{"compound": "Hf₂SnS₄Se₂", "space_group": "P3̄m1, #164", "method": "rVV10", "K0 [GPa]": 37}
{"compound": "ZnTiF₆", "space_group": "Fm3̄m, #225", "method": "HSE06 hybrid DFT", "K0 [GPa]": 91}